DFT results

r2SCANh predicts that Zn8MnAl15O32 (space group C2/m, no. 12) (remark: the magnetic order is undecided) has a maximum local moment m_max of 3.34 μB and a spontaneous magnetization of 0.09 T.

the study of adsorption in HSE06+D4 (starting from r2SCAN's structures) predicts that a (0001)-oriented Zr2TiN surface (space group P6_3/mmc, no. 194) has an adsorption energy E_ads of CO calculated using HSE06 with the D4 dispersion correction of -4.014 eV.

G0W0@r2SCAN (with r2SCAN's spin-orbit coupling added) gives CaZrGeO5 (space group P-1) a calculated smallest direct gap from G0W0 with spin-orbit coupling of 6.45 eV and a calculated G0W0+SOC direct–fundamental gap difference of 0.06 eV.

rev-vdW-DF2 predicts that AcSnO (space group P4/nmm, no. 129) has a cell volume per atom of 25.3 Å³ per atom.

r²SCAN gives Ni15ZnGe4 (space group P4/mmm) an E_f of -0.22 eV/atom.

r2SCAN+rVV10 gives Sr2La2O5 (space group Cmcm) a magnetization M of 0.00 μ_B/atom.

RPBE gives the (110) surface of MnCo5Al4 (space group P4/mmm) a RPBE molecular adsorption energy of N2 of -0.53 eV.

G0W0 with the Wannier-Mott model (from r2SCAN) gives MgZn2Se3 (space group Cc, no. 9) (remark: with the binding by the Wannier-Mott model) a calculated Eg^opt (G0W0+BSE) of 3.27 eV and a lowest G₀W₀-BSE excitation energy at Q = 0 of 3.27 eV.